DFT results

crystal & space group & functional & r2SCAN full-QHA average linear CTE at 300 K [ppm/°C] & fraction of the positive thermal expansion cancelled by negative-Grüneisen phonons at 300 K (r2SCAN) [%] \\
\hline
Sr2NiSiO5 & P4/mmm & r2SCAN meta-GGA & 11.2 & 0.0 \\